DFT results

formula; case; theory; remark; result
gas-phase oxidative addition of H2O to IrCl(CO)2 to form IrH(OH)Cl(CO)2; -; r2SCAN-D4//ωB97X-D3(BJ); the same calculation in ωB97M-V missed its lab check on transition metals' reaction enthalpies; molar reaction enthalpy Δ_rH at T = 298 K -51.0 kJ/mol
the gas-phase reaction cyclo[C(CH3)(SiCl3)CHCHCHCH] → MeCp + SiCl3; -; RPBE//PBE0-D3(BJ); not checked against measurements; enthalpy change for the reaction at 298 K 210.6 kJ/mol
ligand-exchange pathway from MoBr4 + AlH(CH3)2 to MoHBr3 + Al(CH3)2Br in the gas phase; -; PW6B95-D3(BJ)//ωB97X-D3(BJ); not checked against measurements; molar reaction enthalpy Δ_rH at T = 298 K -46.9 kJ/mol
gas-phase reaction Pb(NEtMe)4 → PbH(NEtMe)3 + MeN=CHMe; -; ωB97M-V//PBE0-D3(BJ); not checked against measurements; "ΔH(298 K) of reaction 51.7 kJ/mol; ΔG (298 K, 1 bar) -4 kJ/mol; ΔG (500 K, 1 bar) -44 kJ/mol; ΔG (700 K, 1 bar) -85 kJ/mol"
the gas-phase insertion SiCl4 + SiCl2 → Si2Cl6; -; r2SCAN-D4//ωB97X-D3(BJ); -; molar reaction enthalpy Δ_rH at T = 298 K -156.9 kJ/mol
protolytic elimination of HI from MoO2I2 + N2H4 to form MoO2(NH2NH)I in the gas phase; -; CCSD(T)//ωB97X-D3(BJ); the same calculation in ωB97M-V missed its lab check on transition metals' reaction enthalpies; molar reaction enthalpy Δ_rH at T = 298 K 20.3 kJ/mol
gas-phase reaction HMe-amd → CH3NC(CH3)NCH2 + H2; HMe-amd: N,N'-dimethylacetamidine; ωB97M(2)//PBE0-D3(BJ); not checked against measurements; enthalpy change for the reaction at 298 K 137.1 kJ/mol
gas-phase reaction Cu(Me-amd) → CuH + CH3NC(CH3)NCH2; Me-amd: N,N'-dimethylacetamidinate; ωB97M(2)//PBE0-D3(BJ); not checked against measurements; enthalpy change for the reaction at 298 K 169.2 kJ/mol
gas-phase reaction CH2ICHO → CH2CHO + I; -; rev-vdW-DF2//PBE0-D3(BJ); -; enthalpy change for the reaction at 298 K 196.9 kJ/mol
gas-phase reaction NH3 + cyclo[NHSiH2NHSiH2] → NH2SiH2NHSiH2NH2; "second reactant: a molecular model of a silazane ring of two Si; surface modeled: silicon nitride"; ωB97M-V//ωB97X-D3(BJ); "not checked against measurements; a structure keeps a stray imaginary mode"; "molar reaction enthalpy Δ_rH at T = 298 K -88.6 kJ/mol; reaction Gibbs energy Δ_rG at 100 °C and 1 bar -46.7 kJ/mol; reaction Gibbs energy Δ_rG at 200 °C and 1 bar -35.0 kJ/mol; reaction Gibbs energy Δ_rG at 300 °C and 1 bar -23.5 kJ/mol; reaction Gibbs energy Δ_rG at 400 °C and 1 bar -12.1 kJ/mol"
the gas-phase reaction Ti(tBu)Cl3 → TiHCl3 + Me2C=CH2; -; r2SCAN-D4//PBE0-D3(BJ); not checked against measurements; ΔH(298 K) of reaction 140.3 kJ/mol
gas-phase reaction SiHCl3 → SiHCl2 + Cl; -; r2SCAN-D4//PBE0-D3(BJ); not checked against measurements; enthalpy change for the reaction at 298 K 448.8 kJ/mol